Simulation summary

1. MgRh2P (space group Pnma): the RPA on a reaction (on r²SCAN's orbitals) energy to give off solid Mg by the RPA 0.79 eV per Mg atom